DFT results

## hydroxylated monoclinic ($\bar{1}$11) HfO$_{2}$ with surface densities of 2.3 × 10¹⁴ cm⁻² terminal OH, 2.3 × 10¹⁴ cm⁻² bridging OH and 2.3 × 10¹⁴ cm⁻² H$_{2}$O, surface Hf atom (bonded to 7 O; 2.0 Å below the adsorbate-free surface's top heavy atom) beside intact adsorbed Hf(NEtMe)4, coverage 0.76 per nm²
HSE06 ΔSCF on r²SCAN+rVV10 geometries results
remark: its lab check passed, but had no case like this; at best metastable, as a reacted form is lower; a bond of the surface opens; less sure for a transition metal in a compound
Hf 4f7/2 core-level shift with respect to the substrate line: 0.27 eV